DFT results

At the PBEsol level, a two-dimensional crystal of GeSc2S2Te2 shows a mean nearest-neighbour (NN) spacing of 2.645 Å, a vertical height h between the lowest and highest atoms of 9.921 Å, a lattice parameter a of 3.816 Å and a Sc-site bond length averaged over the 6 nearest neighbours of 2.682 Å. According to PBEsol, Al4ZnMgO8 [F-43m, #216] (+1.5% biaxial strain in (111), no Poisson relaxation) has a mean nearest-neighbour (NN) spacing of 1.938 Å, a minimum first-shell distance around O of 1.928 Å and a longest O–neighbour distance in the first coordination sphere of 1.977 Å. At the PBE level, TiZr3O8 [I-42m, #121] (+2% biaxial strain in (001), no Poisson relaxation) shows a mean nearest-neighbour (NN) spacing of 2.009 Å, a minimum first-shell distance around O of 1.872 Å and a longest O–neighbour distance in the first coordination sphere of 2.256 Å. According to PBEsol, Si6GeSn5 [Cm, #8] (+2.25% shear deformation between [010] and [001]) has a mean nearest-neighbour (NN) spacing of 2.461 Å, a minimum first-shell distance around Sn of 2.569 Å and a longest Sn–neighbour distance in the first coordination sphere of 2.834 Å.